Simulation summary

C14 Laves phase GdOs2, 189Os Mössbauer spectrum by r2SCAN => mean IS (rel. to Ir-189 source) -1.40 mm/s
C12H24Br2CaN6O7 in No. 5 by HSE06 => calculated energy gap 5.65 eV
CaLa3Zn4 in P4/mmm by r2SCAN => V/N 26.0 A^3/atom
Co6Ni5Ir in Cmmm by r2SCAN => intraband plasma frequency 5.50 eV, root mean square (RMS) electron velocity on the Fermi surface 4.05 ×10⁵ m/s, electrical resistivity times electron MFP 8.65 ×10⁻¹⁶ Ω m², minimum unscreened plasma frequency 5.34 eV, highest plasma frequency ωp in any direction 5.62 eV, product of resistivity and electron mean free path along the most favourable axis 8.18 ×10⁻¹⁶ Ω m²
K2Mg2TeO6 in No. 12 by r²SCAN+SOC => magnitude of the valence-band spin splitting 0.00 meV, linear-in-k valence-band spin-splitting parameter 0.00 eV Å, CB spin splitting 0.00 meV, k-linear conduction-band spin-splitting coefficient 0.00 eV Å
BaMg6Zn6 in No. 71 by r2SCAN => maximum ρλ over the transport axes 23.4 ×10⁻¹⁶ Ω m²
Y2CoAuAl4 in No. 38 by r2SCAN => N(EF) with SOC 0.40 per eV per atom
Sr2BiMnS5 in No. 36 by r2SCAN => electron mass parallel to the c-axis 1.4 m₀, a-axis electron effective mass 1.9 m₀, b-axis electron effective mass 7.1 m₀